Crystal; Symmetry; Theory; Result
Ba2ZnGa; P21/m; r2SCAN; "nearest neighbours (Zn–Ga) 2.47 Å; nearest neighbours (Ba–Zn) 3.37 Å"
Sc4Co3Zn; No. 123; r2SCAN; "nearest neighbours (Sc–Co) 2.73 Å; nearest neighbours (Sc–Zn) 2.82 Å"
AcGaHfO5; No. 15; r2SCAN; "nearest neighbours (Ga–O) 1.85 Å; nearest neighbours (Hf–O) 2.01 Å; nearest neighbours (Ac–O) 2.44 Å"
C3H10ClNO3; No. 19; r2SCAN+rVV10; "nearest neighbours (H–O) 0.98 Å; nearest neighbours (H–N) 1.03 Å; nearest neighbours (C–H) 1.09 Å; nearest neighbours (C–O) 1.21 Å; nearest neighbours (H–Cl) 2.04 Å"
Na2LiAlAs2; Ibam; r2SCAN; "nearest neighbours (Al–As) 2.50 Å; nearest neighbours (Li–As) 2.64 Å; nearest neighbours (Na–As) 3.00 Å"
Ca2Ni3Ga5; No. 72; r2SCAN; "nearest neighbours (Ni–Ga) 2.41 Å; nearest neighbours (Ca–Ga) 3.02 Å"
FeNi2Ir; No. 59; r2SCAN; "nearest neighbours (Ni–Ni) 2.53 Å; nearest neighbours (Fe–Ni) 2.54 Å; nearest neighbours (Ni–Ir) 2.55 Å"
LaPd3Ge2; No. 12; r2SCAN; "nearest neighbours (Pd–Ge) 2.44 Å; nearest neighbours (La–Ge) 3.16 Å; nearest neighbours (La–Pd) 3.19 Å"
Ba8Sn2P; No. 12; r2SCAN; "nearest neighbours (Ba–P) 3.32 Å; nearest neighbours (Ba–Sn) 3.56 Å"
Cs2CdFe3F12; No. 12; r2SCAN+U; "nearest neighbours (Fe–F) 1.91 Å; nearest neighbours (Cd–F) 2.20 Å; nearest neighbours (Cs–F) 3.09 Å"
SiO2; No. 21; r2SCAN; nearest neighbours (Si–O) 1.60 Å
Rb2InBr5; No. 107; r2SCAN+rVV10; "nearest neighbours (In–Br) 2.51 Å; nearest neighbours (Rb–Br) 3.65 Å"
Au4GaBi2Sb; No. 10; r2SCAN; "nearest neighbours (Au–Ga) 2.68 Å; nearest neighbours (Au–Sb) 2.79 Å; nearest neighbours (Au–Bi) 2.92 Å"
ZrAuZn3; No. 11; r2SCAN; "nearest neighbours (Zn–Zn) 2.52 Å; nearest neighbours (Au–Zn) 2.63 Å; nearest neighbours (Zr–Zn) 2.79 Å"
Sc4GaTe2Se; No. 10; r2SCAN; "nearest neighbours (Sc–Ga) 2.67 Å; nearest neighbours (Sc–Se) 2.77 Å; nearest neighbours (Sc–Te) 2.93 Å"
NbNiIn; No. 216; r2SCAN; "nearest neighbours (Nb–Ni) 2.58 Å; nearest neighbours (Ni–In) 2.58 Å"
VCo2Ir; No. 123; r2SCAN; "nearest neighbours (Co–Co) 2.56 Å; nearest neighbours (V–Ir) 2.56 Å"
La3RhPd2; No. 65; r2SCAN; "nearest neighbours (La–Rh) 3.05 Å; nearest neighbours (La–Pd) 3.11 Å"
Ba2Mg6Sn3; No. 189; r2SCAN; "nearest neighbours (Mg–Sn) 2.87 Å; nearest neighbours (Ba–Sn) 3.70 Å"
Zr4Cr4Si7; I4/mmm; r2SCAN; "nearest neighbours (Si–Si) 2.37 Å; nearest neighbours (Cr–Si) 2.47 Å; nearest neighbours (Zr–Si) 2.73 Å"
TlInF6; No. 163; r2SCAN; "nearest neighbours (In–F) 2.08 Å; nearest neighbours (Tl–F) 2.17 Å"
C4H8N2O4; No. 61; r2SCAN+rVV10; "nearest neighbours (H–O) 1.00 Å; nearest neighbours (H–N) 1.02 Å; nearest neighbours (C–H) 1.10 Å; nearest neighbours (C–O) 1.24 Å"
ZnPd2AuO6; Cmmm; r2SCAN; "nearest neighbours (Au–O) 1.96 Å; nearest neighbours (Pd–O) 2.03 Å; nearest neighbours (Zn–O) 2.19 Å"
SrMg3I8; R-3m; r2SCAN+rVV10; "nearest neighbours (Mg–I) 2.95 Å; nearest neighbours (Sr–I) 3.18 Å"